Calculated properties

crystal & symmetry & system & functional & remark & solution energy (Ru-rich, Co from bulk Co) [eV] & solution energy (Al-rich, Co from bulk Co) [eV] \\
\hline
Ru2Al3 & I4/mmm & Co on Al's site, the lowest of the inequivalent sites, rich limits set by the pure elements or spontaneous vacancies, ignoring other compounds & RPBE on r2SCAN geometries & not checked against measurements & 0.68 & 1.80 \\